Crystal; Space group; Functional; Bandgap calculated with spin–orbit coupling (SOC) [eV]
Y6BiAs2Te3; C2/m, #12; r2SCAN+rVV10; 0.00
Sc3AsTe; P2_1/m, #11; r2SCAN; 0.00